DFT results

r2SCAN run on Ir2OsNi2 (space group C2/m, No. 12) finished: second-highest principal plasma energy divided by the highest = 0.88, α_sol (flat surface) = 27 %, T_vis (daylight, 10 nm thick film) = 7 %, plasmonic quality factor −ε_1/ε_2 at 633 nm = 0.20, reflectivity R(λ = 633 nm) = 71 %, polarization-dependent reflectance difference (633 nm) = 4 points
r2SCAN run on Li4YMg12Al12 (space group I-43m) finished: second-highest principal plasma energy divided by the highest = 1, α_sol (flat surface) = 28 %, T_vis (daylight, 10 nm thick film) = 12 %, plasmonic quality factor −ε_1/ε_2 at 250 nm = 2.99, reflectivity R(λ = 250 nm) = 80 %, polarization-dependent reflectance difference (250 nm) = 0 points
r2SCAN run on TaHf2N3 (space group P63/mmc, No. 194) finished: second-highest principal plasma energy divided by the highest = 1, α_sol (flat surface) = 35 %, T_vis (daylight, 10 nm thick film) = 20 %, plasmonic quality factor −ε_1/ε_2 at 633 nm = 0.41, reflectivity R(λ = 633 nm) = 65 %, polarization-dependent reflectance difference (633 nm) = 7 points
r2SCAN run on damiaoite (In2Pt) finished: second-highest principal plasma energy divided by the highest = 1, α_sol (flat surface) = 24 %, T_vis (daylight, 10 nm thick film) = 53 %, plasmonic quality factor −ε_1/ε_2 at 633 nm = 2.20, reflectivity R(λ = 633 nm) = 80 %, polarization-dependent reflectance difference (633 nm) = 0 points
r²SCAN+rVV10 run on Pt2Ni2Co (space group C2/m, No. 12) finished: second-highest principal plasma energy divided by the highest = 0.97, α_sol (flat surface) = 29 %, T_vis (daylight, 10 nm thick film) = 15 %, plasmonic quality factor −ε_1/ε_2 at 633 nm = 0.48, reflectivity R(λ = 633 nm) = 69 %, polarization-dependent reflectance difference (633 nm) = 4 points
r²SCAN+rVV10 run on TaAs4 (space group C2/c, No. 15) finished: second-highest principal plasma energy divided by the highest = 0.96, α_sol (flat surface) = 51 %, T_vis (daylight, 10 nm thick film) = 26 %, plasmonic quality factor −ε_1/ε_2 at 633 nm = 0.00, reflectivity R(λ = 633 nm) = 47 %, polarization-dependent reflectance difference (633 nm) = 4 points
r2SCAN run on HgMg2 (space group P6222, No. 180) finished: second-highest principal plasma energy divided by the highest = 1, α_sol (flat surface) = 16 %, T_vis (daylight, 10 nm thick film) = 18 %, plasmonic quality factor −ε_1/ε_2 at 300 nm = 3.36, reflectivity R(λ = 300 nm) = 83 %, polarization-dependent reflectance difference (300 nm) = 1 points
r2SCAN run on InAlO2 (space group R-3m) (remark: only rough, in a semimetal) finished: second-highest principal plasma energy divided by the highest = 1
r²SCAN+rVV10 run on Sb2Te (space group P-3m1, No. 164) finished: second-highest principal plasma energy divided by the highest = 1, α_sol (flat surface) = 36 %, T_vis (daylight, 10 nm thick film) = 8 %, plasmonic quality factor −ε_1/ε_2 at 633 nm = 0.11, reflectivity R(λ = 633 nm) = 71 %, polarization-dependent reflectance difference (633 nm) = 4 points
r2SCAN run on Zr2Sc4SiS5 (space group C2/m, No. 12) finished: second-highest principal plasma energy divided by the highest = 0.86, α_sol (flat surface) = 44 %, T_vis (daylight, 200 nm thick film) = 0.00 %, plasmonic quality factor −ε_1/ε_2 at 555 nm = 0.00, reflectivity R(λ = 555 nm) = 32 %, polarization-dependent reflectance difference (555 nm) = 12 points
r²SCAN+rVV10 run on Ge2TeCl3 (space group P3m1, No. 156) finished: second-highest principal plasma energy divided by the highest = 1, α_sol (flat surface) = 77 %, T_vis (daylight, 200 nm thick film) = 26 %, plasmonic quality factor −ε_1/ε_2 at 555 nm = 0.00, reflectivity R(λ = 555 nm) = 21 %, polarization-dependent reflectance difference (555 nm) = 2 points
r2SCAN run on SnPr2Sb4 (space group Immm, No. 71) finished: second-highest principal plasma energy divided by the highest = 0.97, α_sol (flat surface) = 43 %, T_vis (daylight, 10 nm thick film) = 27 %, plasmonic quality factor −ε_1/ε_2 at 633 nm = 0.00, reflectivity R(λ = 633 nm) = 51 %, polarization-dependent reflectance difference (633 nm) = 4 points
r2SCAN run on Sr2C3 (space group I-43d) (remark: only rough, in a semimetal) finished: second-highest principal plasma energy divided by the highest = 1
r2SCAN run on Ca4O3 (space group R-3m, No. 166) (remark: only rough, in a semimetal) finished: second-highest principal plasma energy divided by the highest = 1
r2SCAN run on TaTi4Mg10CO9N5 (space group P3m1, No. 156) finished: second-highest principal plasma energy divided by the highest = 1, α_sol (flat surface) = 56 %, T_vis (daylight, 200 nm thick film) = 7 %, plasmonic quality factor −ε_1/ε_2 at 555 nm = 0.00, reflectivity R(λ = 555 nm) = 8 %, polarization-dependent reflectance difference (555 nm) = 0 points
r²SCAN+rVV10 run on SnLaS (space group P4/nmm, No. 129) finished: second-highest principal plasma energy divided by the highest = 1, α_sol (flat surface) = 49 %, T_vis (daylight, 10 nm thick film) = 52 %, plasmonic quality factor −ε_1/ε_2 at 633 nm = 0.00, reflectivity R(λ = 633 nm) = 45 %, polarization-dependent reflectance difference (633 nm) = 12 points